First-principles data

r2SCAN predicts that near-interface oxygen vacancy in a-Al₂O₃/a-SiO₂ (a-Al₂O₃ side of interface 1, d = 2.6 Å) (remark: one site in one model; the glass itself may hold the carrier; includes a wider rearrangement of the stack; the same calculation in HSE06 missed its lab check) has a Fermi level above the amorphous Al₂O₃ VBM at which charge states 0 and -2 have equal formation energy of 4.20 eV.